Simulation summary

Formula	Space group	System	Functional	Remark	Result
Ni-Ag-Sn compound NiAgSn	I4/mmm, No. 139	-	PBEsol	-	bulk modulus K 107 GPa
Ba-Al-In compound BaAlIn3	I4mm, No. 107	-	PBEsol	-	volume per atom 27.4 Å³ per atom
MgSc2SnO6 (magnesium scandium tin oxide)	R3, No. 146	P = 12 GPa	MACE-MPA-0 (machine-learned potential)	-	volume per atom 11.1 Å³ per atom
ScHf3O2S2	P3m1	-	r²SCAN	-	volume per atom 14.2 Å³ per atom
Sn2GePb9	P3m1	-	HISS	-	bulk modulus K 36 GPa
AlB4N5	Imm2	at 6 GPa	GFN1-xTB (tight binding)	-	volume per atom 6.8 Å³ per atom
L12 MnNi3	Pm-3m	+1% uniaxial strain along [001]	MEAM (force field)	-	minimum optical phonon frequency ω_min at the Γ point (imaginary modes negative) 209.1 1/cm
LiLu2O3H	Immm	-	HSE06	-	volume per atom 9.8 Å³ per atom
In2BPSb2	I-4m2, No. 119	-	PET-OMAD-S (machine-learned potential)	-	formation energy per atom 0.18 eV atom⁻¹
LaZn2Al2	P4/mmm	-	HSE06	without LO-TO splitting	highest phonon wavenumber at q = 0 (without LO–TO splitting) 296 1/cm
W-Nb compound W3Nb	Pm-3n, No. 223	-	MS-B86bl	doubtful	DOS within ~0.2 eV of EF 0.661 states/eV per atom
Y2Si (yttrium silicide)	I4/mcm, No. 140	-	PBEsol	-	DOS within ~0.2 eV of EF 1.545 states/eV per atom; VRH shear modulus G 31.92 GPa; modulus of elasticity (Hill average) 82.60 GPa; c11 104.4 GPa; c12 56.38 GPa; c13 47.81 GPa
RhGeO4	Cmmm, No. 65	+1% uniaxial strain parallel to [010]	HSE06	-	computed bandgap 0.00 eV
Bi3GaAl2Rb3H3	R3, No. 146	+3% uniaxial strain parallel to [1-100]	r²SCAN	-	minimum optical phonon frequency ω_min at the Γ point (imaginary modes negative) 47.18 1/cm
PbB2Se4	I422, No. 97	-	LDA	-	formation energy per atom -0.21 eV atom⁻¹
Ba4SiGeO8	Pmn21, No. 31	-	PBEsol	doubtful	harmonic mean of the directional hole effective masses 3.157 m_0